Calculated properties

Formula & Space group & Case & Functional & Result \\
\hline
NiTa & P4/mmm & - & r2SCAN+rVV10 & energy of formation -0.13 eV per atom \\
As$_{2}$BaCaZn & Cmc2$_{1}$ & - & r²SCAN & volume 26.7 Å³ per atom \\
Ti2CoAl3 & R-3m & at 2 GPa & optB88-vdW & density of states within about 0.2 eV of the Fermi level 1.028 states/eV per atom \\
BeCd$_{3}$S$_{2}$Se$_{2}$ & R3m & - & PET-OMAD-S (machine-learned potential) & volume 23.5 Å³ per atom \\